* FrNa2Li2CuP2 (C2/m): BEEF-vdW (remark: doubtful: it includes the strain energy of another functional's geometry) ΔH_mix relative to FrNa2Cu3P2 (R-3m) and FrNa2Li3P2 (R-3m) -25.72 meV/atom